At the r2SCAN meta-GGA level, a Zn atom (bonded to 4 O; 3.24 Å from the defect) at an O vacancy holding one H (charge +1; as H on metal; the missing O was bonded to 2 In and 2 Zn; nearest metals In at 2.2 Å, Zn at 2.3 Å, Zn at 3.2 Å, In at 3.3 Å and Ga at 3.5 Å) in a-InGaZnO₄ (low density, 5.24 g/cc) (remark: such values missed their lab check; a learned potential made the glass; includes a lasting rearrangement of the glass; the sign means little, as η is near 1) shows a quadrupole coupling C_Q of ⁶⁷Zn of 30.5 MHz and a field-gradient asymmetry η of 0.96.